{"compound": "Al1 F9 Sc2", "space_group": "#164", "method": "GGA-PBEsol", "static k value": 6.9}
{"compound": "Pd3 Ta1", "space_group": "#166", "method": "AM05", "density of electronic states g(E) within roughly 0.4 eV on either side of the Fermi level [states/eV per atom]": 1.323}
{"compound": "Pd2 Ta1", "space_group": "#71", "system": "+3.6% biaxial strain parallel to (001)", "method": "r²SCAN", "longest center-to-vertex distance in the Ta coordination polyhedron [Å]": 2.977, "lattice strain perpendicular to the (001) planes [%]": -2.701}
{"compound": "Al2 As1 Ga3 N4", "space_group": "#160", "method": "TPSS", "remark": "doubtful: it includes the strain energy of another functional's geometry", "formation energy from the elements [eV/atom]": -0.67}
{"compound": "Ba1 I6 La1 Na1", "space_group": "#143", "method": "DD-RSH-CAM", "theoretical energy band gap [eV]": 4.58}
{"compound": "P2 Ru1 W1", "space_group": "#194", "method": "GGA-PBEsol", "remark": "without LO-TO splitting", "top zone-centre optical mode [cm⁻¹]": 411}
{"compound": "AgPtNiZn", "space_group": "I-4m2", "method": "GGA-PBEsol", "frequency of the lowest Γ-point optical mode (negative values denote imaginary frequencies) [cm⁻¹]": 140.8, "phonon-limited in-plane resistivity ρab at 300 K [μΩ-cm]": 6.294, "e-ph resistivity at 300 K (I ∥ c) [μΩ-cm]": 5.216, "total EPC strength λ": 0.192, "average distance an electron travels between collisions at 300 K [nm]": 15.83}
{"compound": "Ca1 Mg2 Sb2", "space_group": "#164", "system": "under uniaxial strain of +1.5% in the [11-20] direction, other dimensions fixed", "method": "revPBE0", "theoretical direct gap Eg,dir [eV]": 2.599}
{"compound": "wurtzite MgTe", "space_group": "#186", "method": "r²SCAN", "frequency of the lowest Γ-point optical mode (negative values denote imaginary frequencies) [cm⁻¹]": 41.64, "direction-averaged optical dielectric constant": 4.950, "zero-frequency electronic refractive index (directional average)": 2.225, "optical anisotropy Δn (ne − no)": 0.021}
{"compound": "Ag2 Pd1 Y3", "space_group": "#123", "system": "external pressure of 0.5 GPa", "method": "r²SCAN+SOC", "density of electronic states g(E) within roughly 0.2 eV on either side of the Fermi level [states/eV per atom]": 0.670}
{"compound": "CaSnO3", "space_group": "Cmcm", "system": "+2% uniaxial strain along [100]", "method": "PET-OMat-S+D3(BJ) (machine-learned potential)", "strain energy [meV per atom]": 4.642, "uniaxial stress (tension positive) [GPa]": 5.959}
{"compound": "TiNH", "space_group": "F-43m", "system": "on the lattice of ZrNH", "method": "revPBE0", "theoretical direct gap Eg,dir [eV]": 2.098}
{"compound": "Lu1 Nb1 O4", "space_group": "#12", "method": "HSE", "theoretical energy band gap [eV]": 4.90}
{"compound": "Hf1 Nb2 O8 Sr1", "space_group": "#164", "system": "constrained to the SrHfV2O8 lattice", "method": "PBEsol+DMFT", "largest long-lived d-shell local moment in the paramagnetic state [Bohr magnetons]": 0.000, "largest instantaneous d-shell magnetic moment [Bohr magnetons]": 1.404}
{"compound": "Ag1 Al1 Sr2", "space_group": "#123", "method": "GGA-PBEsol", "resistivity–mean free path product in the basal plane [10⁻¹⁶ Ω m²]": 15.36, "ρ0 × λ (∥ c) [10⁻¹⁶ Ω m²]": 15.40, "Poisson's ratio (Voigt–Reuss–Hill average)": 0.278, "aggregate compressional wave velocity VP [km/s]": 3.528, "transverse elastic wave velocity in the polycrystal [km/s]": 1.957, "elastic Debye temperature θD [K]": 211.5}
{"compound": "Mg3 O1 Sn1", "space_group": "#221", "method": "r²SCAN", "remark": "without LO-TO splitting", "top zone-centre optical mode [cm⁻¹]": 321}